DFT results

## Zn3BeSe4 (space group P-43m), (331) surface
r²SCAN results
surface energy: 0.6 J/m2

## GdFeO3-type barium zirconium sulfide, (1 0 0) surface plane
r2SCAN+rVV10 results
surface energy: 0.7 J/m2

## triclinic Bi<sub>2</sub>O<sub>5</sub>S (space group P1, no. 1), without spin polarization
HSE results
formation energy: -1.2 eV/atom

## orthorhombic Al<sub>7</sub>Ag<sub>5</sub>Dy (space group Imm2, no. 44)
r²SCAN results
volume: 17 Å³/atom

## NaIrO3 (space group Cmcm)
r2SCAN+rVV10 results
volume: 11 Å³/atom

## trigonal Bi<sub>5</sub>Au<sub>3</sub>Sb (space group P31m, no. 157)
r2SCAN+D4 results
formation energy: 0.0 eV/atom

## cubic ZrO2 (space group Fm-3m)
r²SCAN results
formation energy: -3.7 eV/atom
measured: ZrO2 (phase not stated): formation enthalpy -1100.6 kJ/mol (298 K)

## Mo3ReSb4O4F36 (space group P1)
r2SCAN+rVV10 results
remark: the magnetic order is undecided
largest atomic moment: 0.34 μB
magnetisation: 0.02 T
lead of parallel spins over the best other order: 0.0 meV per magnetic atom

## orthorhombic dinickel silicide, (2 1 0) surface plane, without spin polarization
r²SCAN results
surface energy: 1.9 J/m2

## 2H-AgCoO2 (space group P63/mmc)
r2SCAN+U+rVV10 results
formation energy: -0.9 eV/atom

## triclinic WTa<sub>3</sub>Bi<sub>12</sub>O<sub>28</sub> (space group P1, no. 1)
r²SCAN results
formation energy: -1.8 eV/atom

## monoclinic In<sub>3</sub>YN<sub>4</sub> (space group Cm, no. 8), (3 1 -3) surface plane
r²SCAN results
surface energy: 1.4 J/m2

## orthorhombic Pd<sub>2</sub>CoTe<sub>2</sub> (space group Ibam, no. 72)
r²SCAN results
shear modulus: 40 GPa
Young's modulus: 107 GPa

## tetragonal ZnPd<sub>3</sub>Hf<sub>2</sub> (space group P4mm, no. 99), (1 1 0) surface plane
RPBE results
adsorption energy of H by RPBE: -0.32 eV

## Y2ScN3 (space group P-3m1)
r2SCANh results
calculated band gap: 1.0 eV

## monoclinic GdAgNa<sub>2</sub>Br<sub>6</sub> (space group P2<sub>1</sub>/c, no. 14), (0 0 1) surface plane
r2SCAN+rVV10 results
adsorption energy of CO by the try's functional: -0.357 eV
length of the adsorbed CO's bond: 1.123 Å

## olivine-type SnMg<sub>2</sub>Se<sub>4</sub>
HSE results
calculated band gap: 2.4 eV

## orthorhombic La<sub>2</sub>SiAs (space group Cmcm, no. 63)
r²SCAN results
shear modulus: 38 GPa
Young's modulus: 95 GPa

## tetragonal SnHgRb<sub>2</sub>Te<sub>4</sub> (space group I-42m, no. 121)
HSE results
calculated band gap: 1.4 eV

## tetragonal Al<sub>9</sub>Ir<sub>2</sub>Sr (space group I4<sub>1</sub>/amd, no. 141), (1 1 2) surface plane
r²SCAN results
surface energy: 1.0 J/m2

## tetragonal barium molybdate, (0 0 1) surface plane
r2SCAN+rVV10 results
semilocal electron affinity: 2.80 eV
semilocal ionisation energy: 7.27 eV

## monoclinic PaCa<sub>2</sub>P<sub>3</sub> (space group C2/m, no. 12)
r²SCAN results
calculated band gap: 1.2 eV

## orthorhombic InZnAgTe<sub>3</sub> (space group C222<sub>1</sub>, no. 20)
r²SCAN results
volume: 32 Å³/atom

## MnAsSe4 (space group C2/m), (100) surface
r2SCAN+rVV10 results
work function: 5.5 eV